First-principles data

formula; space group; method; remark; result
VFe₂NiP₂; Pmc2₁; DFT (PBE); -; computed E_g sampled on the k-grid (possibly larger than the full-zone gap, set to 0 when less than 0.1 eV) 0.00 eV
SnSi₅C₆; P3m1; r2SCAN+SOC; -; mean atomic volume 11.2 A^3/atom
Ag₂NiAlF₇; Imma; r2SCAN meta-GGA; -; maximum site-projected spin moment 1.770 μ_B
FeCuIr₄Se₈; F-43m; HSE06 hybrid DFT; not the ground state; magnetization M 0.36 μB per atom